Simulation summary

Compound & Space group & System & Functional & Remark & Result & experiment \\
\hline
SiC & Cm & - & WC & doubtful & DOS within ~0.4 eV of E$_F$ 0.127 states/eV per atom & - \\
HfZr$_2$N$_3$ & P$\bar{3}$m1 & - & PBEsol & - & DOS within ~0.4 eV of E$_F$ 0.307 states/eV per atom & - \\
LaPd2Sb2 & P4/nmm & neutral Sb vacancy (5-fold site), 30-atom cell & r2SCAN & - & DOS within ~0.4 eV of E$_F$ 0.469 states/eV per atom & - \\
Ba$_2$Pd$_7$Hg$_3$O$_{14}$ & C2/m & $\mathrm{B_{i}}^{0}$, 26-atom simulation cell & PW91 & - & DOS within ~0.4 eV of E$_F$ 0.279 states/eV per atom & - \\
Hf$_4$S$_2$Se$_3$Te$_3$ & P3m1 & $\mathrm{V_{Te}}^{0}$ (site 3 of 3), 36-atom simulation cell & PBE+D3(BJ) & - & mean radial displacement of the defect's first coordination shell (positive outward) 0.305 Å; max. displacement of host atoms 0.347 Å & - \\
Na(0001) slab & P6$_3$/mmc & 15.5 Å slab & PBEsol & - & E$_{surf}$ 0.24 J m-2 & Na (bcc, Im-3m): mean surface energy = 0.273 J/m² (polycrystal, ultrasonic measurement) \\
GeSi$_2$N$_4$ & P2$_1$/m & - & LAK & - & computed E$_g$ (direct) 4.548 eV & - \\
GaAl3N4 & Cm & - & PBEsol & - & a-axis length 11.45 Å; cell parameter along the b axis 3.130 Å; lattice parameter c 5.417 Å; calculated density 4.013 g/cm³; mean nearest-neighbour distance 1.898 Å; ∠(a, c) of the conventional cell 118.2 deg & - \\
SnTe5 & - & sheet & PBEsol & - & DOS within ~0.4 eV of E$_F$ 0.401 states/eV per atom & - \\
MgZnAl$_4$O$_8$ & F$\bar{4}$3m & - & RPBE & - & formation enthalpy -2.62 eV per atom & - \\
1T-TiS2 & P-3m1 & neutral Ti interstitial, under +1.5% of biaxial strain in the (0001) plane, 27-atom cell & rSCAN & doubtful & DOS within ~0.4 eV of E$_F$ 0.429 states/eV per atom & - \\
MnCoAl$_2$ & - & (110) thin film, about 8 Å thick, with tin in place of the outermost aluminum & PBEsol & - & vacuum work function 4.35 eV & - \\